[PBE] PbSnSr6O2 [Fm-3m, No. 225]: heat of formation = -1.5 eV per atom
[PBEsol+D3(BJ)] CdMg5SeTe5 [Cm, No. 8] (remark: doubtful: it includes the strain energy of another functional's geometry): heat of formation = -0.7 eV per atom
[WC] rutile SnO2 [P42/mnm] (remark: doubtful: it includes the strain energy of another functional's geometry): heat of formation = -1.7 eV per atom [experiment: formation enthalpy = -580.8 kJ/mol (cassiterite, 298 K)]
[LDA] Ti2Li4SiGeO10 [P-4m2, No. 115] (remark: doubtful: it includes the strain energy of another functional's geometry): heat of formation = -2.8 eV per atom
[RPBE] In2GaSc3N6 [Pm, No. 6] (remark: doubtful: it includes the strain energy of another functional's geometry): heat of formation = -0.6 eV per atom
[PBE] PtHfGe2 [Pmn21, No. 31] (remark: doubtful: it includes the strain energy of another functional's geometry): heat of formation = -0.5 eV per atom
[PET-OMat-S (machine-learned potential)] TiZrS2Se2 [Pm, No. 6] (remark: doubtful: it includes the strain energy of another functional's geometry): heat of formation = -1.3 eV per atom
[PBE] FeNiB2 [Pmn21]: heat of formation = -0.3 eV per atom
[PET-MAD-S 1.6+D3(BJ) (machine-learned potential)] Bi2Sb2SeTe5 [C2/m, No. 12]: heat of formation = -0.2 eV per atom
[r²SCAN] Ga3AlN2P2 [Cm]: heat of formation = -0.5 eV per atom
[vdW-DF-cx] Pt3Se4Te2 [P3m1, No. 156]: heat of formation = -0.3 eV per atom
[PBEsol] PtZnGa2Al2 [R3m]: heat of formation = -0.4 eV per atom
[revPBE] InAgTi2 [P4mm, No. 99] (remark: doubtful: it includes the strain energy of another functional's geometry): heat of formation = 0.1 eV per atom
[PBE] SnGeSi4 [P-1, No. 2] (remark: doubtful: it includes the strain energy of another functional's geometry): heat of formation = 0.1 eV per atom
[r²SCAN] TaGaTe4 [P2/m, No. 10] (remark: doubtful: it includes the strain energy of another functional's geometry): heat of formation = -0.2 eV per atom
[SevenNet-0 (machine-learned potential)] SnAl2GeO6 [R3]: heat of formation = -2.1 eV per atom
[PBE] AlCuTa2 [Pmmm, No. 47]: heat of formation = -0.1 eV per atom
[MACE-MPA-0 (machine-learned potential)] HfSnO4 [I41md]: heat of formation = -2.7 eV per atom
[PBEsol] Si2GeN4 [Imma, No. 74]: heat of formation = -0.8 eV per atom
[PBE] germanium arsenide (GeAs), nanosheet: heat of formation = 0.0 eV per atom
[PET-OMat-S (machine-learned potential)] MnP-type ZrTe [Pnma]: heat of formation = -0.9 eV per atom
[PBEsol+D3(BJ)] SnSi2CGe2 [Imm2, No. 44] (remark: doubtful: it includes the strain energy of another functional's geometry): heat of formation = 0.4 eV per atom
[PET-MAD-S 1.6 (machine-learned potential)] Pt2PdMgN3F3 [Pm, No. 6]: heat of formation = -0.6 eV per atom
[PBE] C14 Mg2Sr [P63/mmc, No. 194] (remark: doubtful: it includes the strain energy of another functional's geometry): heat of formation = -0.1 eV per atom [experiment: formation enthalpy = -21.3 kJ/mol, or -0.0737 eV/atom (Laves phase)]
[PBE] Si2CGe [P3m1, No. 156]: heat of formation = 0.4 eV per atom
[LDA] ZrHfBa2SO5 [Imma, No. 74] (remark: doubtful: it includes the strain energy of another functional's geometry): heat of formation = -3.5 eV per atom
[LAK] Ta2Nb2AsP3 [Cm] (remark: doubtful: it includes the strain energy of another functional's geometry): heat of formation = -0.9 eV per atom
[rSCAN] Ta3B2 [P4/mbm, No. 127] (remark: doubtful: it includes the strain energy of another functional's geometry): heat of formation = -0.7 eV per atom
[PET-OMAD-S (machine-learned potential)] Ru2NbTi [Fm-3m, No. 225]: heat of formation = -0.5 eV per atom
[PBE+D3(BJ)] WMoSTe3 [Pmn21]: heat of formation = -0.3 eV per atom
[PBE] Cu3Fe [P4/mmm, No. 123]: heat of formation = 0.1 eV per atom
[SevenNet-0 (machine-learned potential)] SrPbHfZrO6 [R3m]: heat of formation = -2.9 eV per atom